Simulation summary

Calculations on brittle cleavage parallel to the (211) crystallographic plane of cubic titanium carbide in Fm-3m (split-plane cleavage, with C as the outermost species on one fracture face and Ti on the other) with r2SCAN (remark: not checked against measurements; r2SCAN probably overstates the clean faces' magnetism; this cut was chosen for its relaxed work, and a flat one may break fewer bonds) yield an unrelaxed cleavage energy (total for both faces) of 10.28 J m⁻², an ideal cleavage strength (rigid separation) of 64.0 GPa, a critical opening δ_c at peak cohesive stress of 0.67 Å and an unrelaxed cleavage energy per broken bond of 1.84 eV.
Calculations on cleavage on the (11-20) plane of SiO2 in P3121 (α-quartz structure, a corrugated cut whose sides interlock by 1.05 Å, with O outermost on both sides) with r2SCAN (remark: not checked against measurements; may depend on the slab's thickness) yield an unrelaxed cleavage energy (total for both faces) of 7.60 J m⁻² and an unrelaxed cleavage energy per broken bond of 5.46 eV.
Calculations on brittle cleavage parallel to the (100) crystallographic plane of tetragonal tantalum phosphide in I41md (NbAs-type structure, a cut that shares one atomic plane's atoms between the two sides, with P outermost on one side and Ta and P on the other) with PBEsol on rescaled r2SCAN geometries (remark: not checked against measurements; may be of another magnetic state) yield an unrelaxed cleavage energy (total for both faces) of 6.57 J m⁻² and a rigid-block cohesive strength estimated at the separation of maximum traction in r2SCAN of 44.0 GPa.
Calculations on brittle cleavage parallel to the (100) crystallographic plane of tetragonal zirconia in P42/nmc (tetragonal polymorph, symmetric Zr+O termination, cut at an interlayer spacing of 1.80 Å) with r2SCAN (remark: not checked against measurements) yield an unrelaxed cleavage energy (total for both faces) of 4.62 J m⁻², an ideal cleavage strength (rigid separation) of 33.3 GPa, a critical opening δ_c at peak cohesive stress of 0.49 Å and an unrelaxed cleavage energy per broken bond of 1.36 eV.